First-principles data

Compound	Case	Theory	Remark	Result
amorphous form of Ga2O3	Ga atom (bonded to 4 O; 3.01 Å from the defect) at an O vacancy holding one H (charge +1; as H on metal; the missing O was bonded to 3 Ga; nearest metals Ga at 1.7 Å, Ga at 1.9 Å, Ga at 2.3 Å, Ga at 3.0 Å and Ga at 3.7 Å)	LAK on r2SCAN geometries	such values missed their lab check; a learned potential made the glass	quadrupole coupling C_Q of ⁷¹Ga 14.7 MHz
amorphous Ga-Zn oxide (Ga:Zn = 5:1)	Ga atom (bonded to 4 O; 3.88 Å from the defect) at an O vacancy (charge +2; the missing O was bonded to 3 Ga; nearest metals Ga at 2.2 Å, Ga at 2.4 Å, Ga at 2.5 Å, Ga at 2.5 Å and Ga at 2.8 Å)	HSE06 on r2SCAN geometries	such values missed their lab check; a learned potential made the glass; includes a lasting rearrangement of the glass	quadrupole coupling C_Q of ⁷¹Ga -25.8 MHz
amorphous In-Ga-Zn-O (In:Ga:Zn = 2:3:1)	Ga atom (bonded to 4 O at 1.82 to 1.87 Å) (the higher in coupling of 2 such), melt-quench model no. 5, without defects	r2SCAN with semicore states	such values missed their lab check; a learned potential made the glass	quadrupole coupling C_Q of ⁷¹Ga 8.2 MHz
amorphous In-Ga mixed oxide with a molar In-to-Ga ratio of 1:5	Ga atom (bonded to 4 O at 1.80 to 1.90 Å), melt-quench model no. 6, without defects	r2SCAN with semicore states	such values missed their lab check; a learned potential made the glass; the sign means little, as η is near 1	quadrupole coupling C_Q of ⁷¹Ga -20.6 MHz
amorphous In-Ga oxide (In:Ga = 2:1)	Ga atom (bonded to 6 O at 1.93 to 2.30 Å), defect-free, quenched sample 8	LAK on r2SCAN geometries	such values missed their lab check; a learned potential made the glass	quadrupole coupling C_Q of ⁷¹Ga 21.1 MHz
amorphous Ga-Zn oxide (Ga:Zn = 2:1)	Ga atom (bonded to 5 O; to 4 O without the defect; 3.29 Å from the defect) at an O vacancy (charge +2; the missing O was bonded to 2 Ga and 1 Zn; nearest metals Ga at 1.9 Å, Ga at 2.0 Å, Zn at 2.0 Å, Zn at 3.2 Å and Ga at 3.3 Å)	HSE06 on r2SCAN geometries	such values missed their lab check; a learned potential made the glass; includes a lasting rearrangement of the glass	quadrupole coupling C_Q of ⁷¹Ga -11.3 MHz
amorphous In-Ga mixed oxide with a molar In-to-Ga ratio of 1:2	Ga atom (with a share of the trapped electrons; neighbours O at 1.85, 1.92 and 1.92 Å; nearest metal In at 2.57 Å; 5.11 Å from the defect) at an O vacancy holding one H (charge -1; as H on metal; the missing O was bonded to 1 In and 3 Ga; nearest metals Ga at 1.4 Å, Ga at 2.0 Å, Ga at 2.3 Å, In at 3.1 Å and Ga at 3.3 Å)	LAK on r2SCAN geometries	such values missed their lab check; a learned potential made the glass; metals trap two of the electrons, and in HSE06 such forms are almost never as stable as charge +1	quadrupole coupling C_Q of ⁷¹Ga -24.9 MHz; field-gradient asymmetry η 0.09